First-principles data

the aqueous cleavage of the Si-N bond of Si(NHSiH3)F2-NHSiH3 (a cluster model of silicon nitride) by water (helped by H3PO4), 3 further explicit waters, etchant at 1 mol/L, associative path by r2SCAN-D4/SMD//B3LYP-D4 (remark: this method missed its lab check; in ωB97M-V/SMD it lies below a neighboring minimum, so is no barrier from that side) -> Gibbs energy of the fifth transition state relative to the separated reactants (H transfer, 25 °C) -35.3 kJ/mol
beta-Ga2O3 in C2/m, #12, As_Ga, ground-state configuration in each charge state by HSE06 (remark: its two charges lie on unlike sites or axes; not checked against measurements) -> transition level above the valence band top at a hydrostatic volume change of -1.5% (+2/0) 3.193 eV, transition level above the valence band top at a hydrostatic volume change of +1.5% (+2/0) 3.064 eV, transition level above the valence band top at -2% biaxial strain in the (001) plane (+2/0) 3.254 eV, transition level above the valence band top at +2% biaxial strain in the (001) plane (+2/0) 2.912 eV, transition level above the valence band top at -1% strain under uniaxial stress along [100] (+2/0) 3.143 eV, transition level above the valence band top at +1% strain under uniaxial stress along [100] (+2/0) 3.113 eV
gaseous Si(nBu)Cl2, name: butyldichlorosilicon by binary-encounter-Bethe (BEB) theory on Hartree-Fock orbitals with an ωB97M-V threshold (remark: not checked against measurements) -> total electron-impact ionization cross section at 10 eV 0.291 Å², total electron-impact ionization cross section at 12 eV 0.563 Å², total electron-impact ionization cross section at 15 eV 2.20 Å², total electron-impact ionization cross section at 20 eV 6.65 Å², total electron-impact ionization cross section at 30 eV 13.1 Å², total electron-impact ionization cross section at 50 eV 18.4 Å²
cubic GaAs, Ru_i, charge +2, atom: Ga with 4 As at 2.40 to 2.50 Å and 1 Ru at 2.61 Å, 2.6 Å from the defect by r2SCAN ΔSCF (remark: such values missed their lab check, which had only other elements; one k-point can split like atoms by about 0.3 eV) -> core-level Ga 2p binding-energy shift (relative to the perfect crystal) 0.62 eV, initial-state part of the Ga 2p shift (relative to the perfect crystal) 0.71 eV, final-state (screening) part of the Ga 2p shift (relative to the perfect crystal) -0.09 eV